Simulation summary

gas-phase reaction SiH2Br2 → SiHBr2 + H / a collision-limit estimate on r2SCAN-D4//PBE0-D3(BJ) with Lindemann falloff (remark: not checked against measurements) / log10 of the upper limit to the rate constant in s⁻¹ at 300 °C in 100 Pa of N2: -17.5
surface reaction CH3Cl_ads → CH3_ads + Cl_ads on Al3Sc(111), Al/Sc termination / optB88-vdW//rev-vdW-DF2 (remark: not checked against measurements) / surface reaction energy ΔE, each adsorbate in its own cell: -1.74 eV
self-trapped holes (a peroxide at charge +2) in amorphous In-Ga-Zn oxide (In:Ga:Zn = 1:4:1), on atoms within a few Å of an O site at the top of the valence band, originally bonded to Ga at 1.86 Å, Zn at 2.01 Å, Zn at 2.03 Å, Zn at 2.19 Å / r²SCAN (remark: a learned potential made the glass; not checked against measurements, and a related check on crystals missed; one site in one model; the holes would rather be in the valence band) / trap depth E_c − E_t (2+/0): 1.84 eV / trap level E_t − E_v (2+/0): -0.01 eV
initially clean monoclinic HfO2(-111) with 5.3 O per nm² each replaced by 2 Br, lateral cell area of 1.31 nm² / r2SCAN+rVV10 (remark: a rebuilt layer, which a real surface needn't reach; from a provisional projection) / mean Br-Hf ICOHP for added bromine bonded to 2 Hf: -3.13 eV / ICOBI bond index of the Br–Hf bonds, averaged over added Br with Hf coordination number 2: 0.53